Within r2SCAN, Zr3Mg(001) surface [Pmmn, #59] (t_film = 11.0 Å) is found to have a mean density of states in a window of roughly ±0.2 eV centred on E_F of 0.872 states/eV per atom.

Pt3Mg4(0001) surface [R-3m, #166] (t_film = 21.2 Å) was studied in r2SCAN+SOC (remark: doubtful), where its mean density of states in a window of roughly ±0.2 eV centred on E_F equals 0.335 states/eV per atom.

Within PBEsol, AuRu2Sc3(110) surface [P4/mmm, #123] (t_film = 9.2 Å) is found to have a mean density of states in a window of roughly ±0.2 eV centred on E_F of 0.683 states/eV per atom.

Mn2YGe2(100) surface [I4/mmm, #139] (t_film = 3.9 Å) was studied in HSE06, where its mean density of states in a window of roughly ±0.2 eV centred on E_F equals 0.329 states/eV per atom, its spin polarization near the Fermi level equals -7.34 % and its highest spin moment of any atom equals 3.959 μB.

Within MS-PBEl, Ba3As(11-20) surface [R-3m, #166] (t_film = 4.6 Å) is found to have a mean density of states in a window of roughly ±0.2 eV centred on E_F of 1.373 states/eV per atom.

AlNaSi(100) surface [P4/nmm, #129] (t_film = 6.2 Å) was studied in LDA, where its mean density of states in a window of roughly ±0.2 eV centred on E_F equals 0.332 states/eV per atom.

Within r2SCAN, the (110) surface of La2PdIn2 [C2/m] (11.2 Å film) is found to have a mean density of states in a window of roughly ±0.2 eV centred on E_F of 0.778 states/eV per atom.

CuRh3Mg4(100) surface [I4/mmm, #139] (t_film = 6.6 Å) was studied in r2SCAN+rVV10, where its mean density of states in a window of roughly ±0.2 eV centred on E_F equals 0.515 states/eV per atom.

Within HSE03, ordered Mg0.6Zn0.4(100) surface [Immm, #71] (t_film = 8.8 Å) (remark: doubtful) is found to have a mean density of states in a window of roughly ±0.2 eV centred on E_F of 0.432 states/eV per atom.

Within r2SCAN, TaWMo [Fmm2] is found to have a mean density of states in a window of roughly ±0.2 eV centred on E_F of 0.465 states/eV per atom and a mean Fermi velocity ⟨v_F⟩ of 7.546 10⁵ m/s.

Within N12, Al3Ag7 [P-1, #2] (remark: doubtful) is found to have a mean density of states in a window of roughly ±0.2 eV centred on E_F of 0.238 states/eV per atom.

CoRuMgGe(110) surface [F-43m, #216] (t_film = 14.6 Å) was studied in HSE06, where its mean density of states in a window of roughly ±0.2 eV centred on E_F equals 0.357 states/eV per atom.

A (001) slab of Y2Sb (with a thickness of about 8 Å) was studied in PBEsol, where its mean density of states in a window of roughly ±0.2 eV centred on E_F equals 0.860 states/eV per atom.

Within vdW-DF-C09, Cu3Au-type Ir3Ti(311) surface (t_film = 3.5 Å) is found to have a mean density of states in a window of roughly ±0.2 eV centred on E_F of 1.355 states/eV per atom.

Within PBEsol, CoFe4Si(101) surface [P4/mmm, #123] (t_film = 10.6 Å) is found to have a mean density of states in a window of roughly ±0.2 eV centred on E_F of 0.708 states/eV per atom, a spin polarization near the Fermi level of -21.18 % and a highest spin moment of any atom of 2.950 μB.

Within r2SCAN, the (100) surface of SrRhCoAs2 [I-4m2] (7.8 Å film) is found to have a mean density of states in a window of roughly ±0.2 eV centred on E_F of 0.469 states/eV per atom.

Within r2SCAN, a (001) slab of SnAuPd3 (~9 Å thick, indexed on the ordered crystal's axes, outermost Sn replaced by Ag) is found to have a mean density of states in a window of roughly ±0.2 eV centred on E_F of 0.390 states/eV per atom.

Within vdW-DF2, SnTa4C2P [P-6m2, #187] is found to have a mean density of states in a window of roughly ±0.2 eV centred on E_F of 0.393 states/eV per atom.

The (10-10) surface of Pt3Cu2 [P-3m1] (4.7 Å film) was studied in HISS, where its mean density of states in a window of roughly ±0.2 eV centred on E_F equals 0.442 states/eV per atom.

Within HISS, Bi2PtSe(11-20) surface [R-3m, #166] (t_film = 5.9 Å) is found to have a mean density of states in a window of roughly ±0.2 eV centred on E_F of 0.399 states/eV per atom.

The (001) surface of NiHfAs2 [Pnma] (19.4 Å film) was studied in r2SCAN+rVV10, where its mean density of states in a window of roughly ±0.2 eV centred on E_F equals 0.495 states/eV per atom.

Within r2SCAN, a (100) slab of AlPt2 (~11 Å thick, outermost Pt replaced by Pd) is found to have a mean density of states in a window of roughly ±0.2 eV centred on E_F of 0.337 states/eV per atom.

The (110) surface of AuCu3 [Pmmm] (6.4 Å film) was studied in HSE06 (remark: doubtful), where its mean density of states in a window of roughly ±0.2 eV centred on E_F equals 0.220 states/eV per atom.

Within vdW-DF, a (110) film of PdNiCu4 (about 9 Å thick, with Au for the outermost Cu) is found to have a mean density of states in a window of roughly ±0.2 eV centred on E_F of 0.498 states/eV per atom.

Within r2SCAN+rVV10, Ta2ZrC3(001) surface [I4/mmm, #139] (t_film = 13.5 Å) is found to have a mean density of states in a window of roughly ±0.2 eV centred on E_F of 0.331 states/eV per atom.

Within HSE06, a (110) film of Fe2Ge (about 11 Å thick, with Co for the outermost Fe) is found to have a mean density of states in a window of roughly ±0.2 eV centred on E_F of 0.295 states/eV per atom, a spin polarization near the Fermi level of -12.48 % and a highest spin moment of any atom of 2.980 μB.

bct tin(101) surface [I4/mmm, #139] (t_film = 12.8 Å) was studied in LDA, where its mean density of states in a window of roughly ±0.2 eV centred on E_F equals 0.622 states/eV per atom.

Al2Cu2Ag(100) surface [P4/mbm, #127] (t_film = 10.7 Å) was studied in PBEsol, where its mean density of states in a window of roughly ±0.2 eV centred on E_F equals 0.280 states/eV per atom.

A (001) film of Ni2AuCu8 (about 11 Å thick (on the ordered crystal's own axes)) was studied in BLYP, where its mean density of states in a window of roughly ±0.2 eV centred on E_F equals 0.444 states/eV per atom.

Within r2SCAN, BiPdBaSb [Cmcm, #63] is found to have a mean density of states in a window of roughly ±0.2 eV centred on E_F of 0.325 states/eV per atom.

The (101) surface of MoAl4 [I4/m] (12.4 Å film) was studied in PBEsol, where its mean density of states in a window of roughly ±0.2 eV centred on E_F equals 0.543 states/eV per atom.

Within PBEsol, RhFeBaAs2(100) surface [I-4m2, #119] (t_film = 4.0 Å) (remark: doubtful) is found to have a mean density of states in a window of roughly ±0.2 eV centred on E_F of 0.781 states/eV per atom and a spin polarization near the Fermi level of -31.74 %.